DFT results

wurtzite-derived Mg2SbN3 (Cmc21), temp. 300 K by r2SCAN -> κ_L 42 W/(m K), isotopically pure κ_ph 43 W/(m K), lattice thermal conductivity at a grain size of 100 nm 15 W/(m K), thermal diffusivity of the lattice 19 mm²/s, isochoric volumetric heat capacity 2.22 MJ/(m³ K), heat-capacity-weighted phonon–phonon linewidth in per cent of frequency 0.48
molybdenum telluride Mo3Te4 (R-3), temp. 600 K by r2SCAN (remark: metallic, and in good metals electrons carry most of the heat; the lattice part leaves out scattering by electrons, so may be too high) -> κ_L 2.3 W/(m K), isotopically pure κ_ph 2.4 W/(m K), lattice thermal conductivity at a grain size of 100 nm 1.4 W/(m K), thermal diffusivity of the lattice 1.5 mm²/s, isochoric volumetric heat capacity 1.55 MJ/(m³ K), heat-capacity-weighted phonon–phonon linewidth in per cent of frequency 2.9